PBEsol on rescaled r²SCAN geometries predicts that a freestanding 1.13 nm (112) film of NbAs [I41md] ([11-1] transport at 300 K, asymmetrically terminated film of 10 atomic planes, Nb-terminated top side decorated with ordered Cl adatoms at an areal density of 3.2 nm⁻²) (remark: not checked against measurements; functionals differ widely on its moments) has a ballistic conductance per unit width of 3.13 G₀/nm, a G_ballistic/A of 0.216 ×10¹⁵ S/m², a Sharvin conductance per unit area relative to the bulk value of 6.63, a conductivity normalised by its bulk value at the same constant τ of 3.67, a relative contribution of the majority spin channel to the total ballistic conductance of 55 % and a fraction of the adsorbate-free film's ballistic conductance along the same lattice direction of 1.11.
RPBE on rescaled r²SCAN geometries gives a free-standing 0.66 nm thick (0001) film of TaSi2 [P6222] (3 atomic layers, 300 K, current along [11-20]) (remark: not checked against measurements) a ballistic conductance per unit width of 6.51 G₀/nm, a G_ballistic/A of 0.762 ×10¹⁵ S/m², a Sharvin conductance per unit area relative to the bulk value of 2.06 and a conductivity normalised by its bulk value at the same constant τ of 1.74.
PBEsol + non-self-consistent spin-orbit coupling on rescaled r²SCAN geometries gives a freestanding 1.69 nm (111) film of HfN [Fm-3m] (13-atomic-layer slab, Hf termination on both surfaces, 300 K, current ∥ [10-1]) (remark: not checked against measurements; functionals differ widely on its moments) a Sharvin conductance per unit width with E_F shifted by -0.2 eV of 14.8 G₀/nm, a Sharvin conductance per unit width with E_F shifted by -0.1 eV of 16.0 G₀/nm, a Sharvin conductance per unit width with E_F shifted by +0.1 eV of 17.2 G₀/nm and a Sharvin conductance per unit width with E_F shifted by +0.2 eV of 15.6 G₀/nm.
PBEsol on rescaled r²SCAN geometries gives a freestanding 0.42 nm (110) film of PtAl2 [Fm-3m] (at 300 K, for charge transport in the [001] direction in a slab of 2 atomic planes) (remark: not checked against measurements) a ballistic conductance per unit width of 6.20 G₀/nm, a G_ballistic/A of 1.15 ×10¹⁵ S/m², a Sharvin conductance per unit area relative to the bulk value of 1.25 and a conductivity normalised by its bulk value at the same constant τ of 0.813.
PBEsol on rescaled r²SCAN geometries predicts that a freestanding 2.2 nm (100) film of TaN [Fm-3m] (at 300 K, for charge transport in the [011] direction in a slab of 10 atomic planes) (remark: not checked against measurements) has a Sharvin conductance per unit width with E_F shifted by -0.2 eV of 32.8 G₀/nm, a Sharvin conductance per unit width with E_F shifted by -0.1 eV of 32.9 G₀/nm, a Sharvin conductance per unit width with E_F shifted by +0.1 eV of 32.1 G₀/nm and a Sharvin conductance per unit width with E_F shifted by +0.2 eV of 31.3 G₀/nm.
PBEsol + non-self-consistent spin-orbit coupling on rescaled r²SCAN geometries gives a freestanding 1.17 nm (01-11) film of Ta2N [P-3m1] ([2-1-10] transport at 300 K, 15 atomic layers, two Ta-terminated surfaces with an as-cut outer Ta–N interlayer distance of 0.18 Å) (remark: not checked against measurements) a ballistic conductance per unit width of 8.38 G₀/nm, a G_ballistic/A of 0.557 ×10¹⁵ S/m², a Sharvin conductance per unit area relative to the bulk value of 0.851 and a conductivity normalised by its bulk value at the same constant τ of 0.590.
RPBE on rescaled r²SCAN geometries predicts that a free-standing 3.08 nm thick (111) film of Rh [Fm-3m] (14 atomic layers, with 8 O atoms/nm² adsorbed in an ordered layer on the top face, 300 K, current along [10-1]) (remark: not checked against measurements) has a Sharvin conductance per unit width with E_F shifted by -0.2 eV of 63.4 G₀/nm, a Sharvin conductance per unit width with E_F shifted by -0.1 eV of 63.0 G₀/nm, a Sharvin conductance per unit width with E_F shifted by +0.1 eV of 58.7 G₀/nm and a Sharvin conductance per unit width with E_F shifted by +0.2 eV of 58.8 G₀/nm.
PBEsol + non-self-consistent spin-orbit coupling on rescaled r²SCAN geometries gives a freestanding 0.73 nm (100) film of PtAl [P213] (6 atomic layers, Al/Pt termination on both surfaces, each cut 0.92 Å above the next Al/Pt layer, ordered H adlayer on the top surface at 4.2 atoms/nm², T = 300 K, transport along the higher-conductance in-plane <100> direction) (remark: not checked against measurements) a Sharvin conductance per unit width with E_F shifted by -0.2 eV of 4.95 G₀/nm, a Sharvin conductance per unit width with E_F shifted by -0.1 eV of 3.97 G₀/nm, a Sharvin conductance per unit width with E_F shifted by +0.1 eV of 3.49 G₀/nm and a Sharvin conductance per unit width with E_F shifted by +0.2 eV of 3.35 G₀/nm.
PBEsol + non-self-consistent spin-orbit coupling on rescaled r²SCAN geometries predicts that a free-standing 1.08 nm thick (001) film of Al3Zr [I4/mmm] (D023 structure, 7 atomic layers, both faces Al-terminated and cut 2.14 Å above the next Al/Zr layer, 300 K, current along [110]) (remark: not checked against measurements) has a Sharvin conductance per unit width with E_F shifted by -0.2 eV of 7.80 G₀/nm, a Sharvin conductance per unit width with E_F shifted by -0.1 eV of 8.32 G₀/nm, a Sharvin conductance per unit width with E_F shifted by +0.1 eV of 7.26 G₀/nm and a Sharvin conductance per unit width with E_F shifted by +0.2 eV of 7.58 G₀/nm.
PBEsol + non-self-consistent spin-orbit coupling on rescaled r²SCAN geometries predicts that a freestanding 1.08 nm (0001) film of Os [P63/mmc] (slab of 5 atomic layers, ordered O adlayer (7.7 atoms/nm²) on the top surface, 300 K, transport along [1-100]) (remark: not checked against measurements) has a Sharvin conductance per unit width with E_F shifted by -0.2 eV of 15.3 G₀/nm, a Sharvin conductance per unit width with E_F shifted by -0.1 eV of 16.1 G₀/nm, a Sharvin conductance per unit width with E_F shifted by +0.1 eV of 16.2 G₀/nm and a Sharvin conductance per unit width with E_F shifted by +0.2 eV of 16.6 G₀/nm.
RPBE on rescaled r²SCAN geometries predicts that a freestanding 0.67 nm (10-11) film of Ti [P63/mmc] (6 atomic layers thick, both Ti surface layers 0.37 Å above the subsurface layer as cut, current in the [1-210] direction at 300 K) (remark: not checked against measurements; functionals differ widely on its moments) has a Sharvin conductance per unit width with E_F shifted by -0.2 eV of 4.38 G₀/nm, a Sharvin conductance per unit width with E_F shifted by -0.1 eV of 4.67 G₀/nm, a Sharvin conductance per unit width with E_F shifted by +0.1 eV of 3.67 G₀/nm and a Sharvin conductance per unit width with E_F shifted by +0.2 eV of 3.68 G₀/nm.
r²SCAN gives a free-standing 3 nm thick (010) film of NiSi [Pnma] (18 atomic layers, with 3.5 H atoms/nm² adsorbed in an ordered layer on the top face, 300 K, current along [001]) (remark: not checked against measurements) a ballistic conductance per unit width of 13.7 G₀/nm, a G_ballistic/A of 0.354 ×10¹⁵ S/m², a Sharvin conductance per unit area relative to the bulk value of 0.705, a conductivity normalised by its bulk value at the same constant τ of 0.457 and a fraction of the adsorbate-free film's ballistic conductance along the same lattice direction of 0.851.
PBEsol on rescaled r²SCAN geometries predicts that a free-standing 0.52 nm thick (010) film of PdSi [Pnma] (3 atomic layers, 300 K, current along [100]) (remark: not checked against measurements) has a ballistic conductance per unit width of 2.41 G₀/nm, a G_ballistic/A of 0.363 ×10¹⁵ S/m², a Sharvin conductance per unit area relative to the bulk value of 0.601 and a conductivity normalised by its bulk value at the same constant τ of 0.277.
PBEsol + non-self-consistent spin-orbit coupling on rescaled r²SCAN geometries predicts that a freestanding 1.84 nm (100) film of NbP [I41md] (at 300 K, for charge transport in the [001] direction in a slab of 11 atomic planes) (remark: not checked against measurements; functionals differ widely on its moments; very sensitive to the Fermi level) has a ballistic conductance per unit width of 1.44 G₀/nm, a G_ballistic/A of 0.0612 ×10¹⁵ S/m², a Sharvin conductance per unit area relative to the bulk value of 2.45 and a conductivity normalised by its bulk value at the same constant τ of 1.19.
RPBE on rescaled r²SCAN geometries predicts that a freestanding 1.19 nm (101) film of MoSi2 [I4/mmm] (12-atomic-layer slab, both surfaces Si-terminated, unrelaxed spacing of 0.99 Å to the subsurface Mo layer, ordered H adlayer (7.4 atoms/nm²) on the top surface, T = 300 K, transport along [1-1-1]) (remark: not checked against measurements) has a ballistic conductance per unit width of 4.44 G₀/nm, a G_ballistic/A of 0.288 ×10¹⁵ S/m², a Sharvin conductance per unit area relative to the bulk value of 1.98, a conductivity normalised by its bulk value at the same constant τ of 1.07 and a fraction of the adsorbate-free film's ballistic conductance along the same lattice direction of 0.705.
RPBE on rescaled r²SCAN geometries gives a freestanding 0.78 nm (10-10) film of Cu2Al3 [P-3m1] (7-atomic-layer slab, Al termination on both surfaces, 300 K, current ∥ [1-210]) (remark: not checked against measurements) a ballistic conductance per unit width of 9.43 G₀/nm, a G_ballistic/A of 0.918 ×10¹⁵ S/m², a Sharvin conductance per unit area relative to the bulk value of 1.51 and a conductivity normalised by its bulk value at the same constant τ of 1.43.